Simulation summary

tetragonal MnSi<sub>2</sub> (space group I4/mmm, tetragonal) by GGA-PBEsol → bulk modulus 199 GPa
tetragonal Ba<sub>5</sub>B<sub>18</sub> (space group P4/mmm, tetragonal) by r2SCAN+rVV10 → bulk modulus 65 GPa
monoclinic CsSc<sub>3</sub>Te<sub>5</sub> (space group C2/m, monoclinic) by r2SCAN+rVV10 → bulk modulus 31 GPa
ScPdSi (space group Pnma) by r²SCAN → bulk modulus 135 GPa
hexagonal Nd<sub>3</sub>CuSiS<sub>7</sub> (space group P6<sub>3</sub>, hexagonal) by r²SCAN → bulk modulus 72 GPa
KMnP3O9 (space group P-6c2) by r2SCAN+U → bulk modulus 58 GPa
tetragonal Ba<sub>4</sub>AsSe<sub>3</sub> (space group I4/mmm, tetragonal) by r2SCAN+rVV10 → bulk modulus 39 GPa
triclinic Bi<sub>2</sub>Ge<sub>2</sub>S<sub>7</sub> (space group P1, triclinic) by r2SCAN+rVV10 → bulk modulus 17 GPa
hexagonal TiW<sub>2</sub>C<sub>3</sub> (space group P6<sub>3</sub>/mmc, hexagonal) by GGA-PBEsol → bulk modulus 361 GPa
orthorhombic LiY<sub>2</sub>CuSe<sub>4</sub> (space group Pmc2<sub>1</sub>, orthorhombic) by r²SCAN → bulk modulus 58 GPa
orthorhombic MoReIr<sub>2</sub> (space group Pmm2, orthorhombic) by r²SCAN → bulk modulus 368 GPa
HfZnGa5 (space group P4/mmm) by r²SCAN → bulk modulus 83 GPa
MgZn2Al2Te6 (space group C2) by r2SCAN+rVV10 → bulk modulus 37 GPa
CaAuGa (space group Pnma) by r²SCAN → bulk modulus 72 GPa
Mg4Rh2CuAgSb4 (space group Pc) by r2SCAN+rVV10 → bulk modulus 88 GPa
monoclinic CaIrO<sub>4</sub> (space group P2<sub>1</sub>, monoclinic) by r²SCAN → bulk modulus 117 GPa
tetragonal CuAlBr<sub>4</sub> (space group P-42c, tetragonal) by r2SCAN+rVV10 → bulk modulus 18 GPa
rhombohedral BaHf<sub>3</sub>N<sub>4</sub> (space group R-3m, rhombohedral) by r²SCAN → bulk modulus 193 GPa
Cs2HfI6 (space group Fm-3m) by r2SCAN+rVV10 → bulk modulus 14 GPa
spinel Y<sub>2</sub>CdS<sub>4</sub> by r²SCAN → bulk modulus 68 GPa
orthorhombic LiSi<sub>2</sub>N<sub>3</sub> (space group Cmc2<sub>1</sub>, orthorhombic) by r²SCAN → bulk modulus 169 GPa
tetragonal ScRu<sub>2</sub>Ga (space group P4/mmm, tetragonal) by r²SCAN → bulk modulus 184 GPa
Gd3Lu4ScH8O8 (space group P1) by r²SCAN → bulk modulus 94 GPa
cubic Hf<sub>3</sub>Ru<sub>4</sub>Bi (space group Im-3m, cubic) by r2SCAN+rVV10 → bulk modulus 197 GPa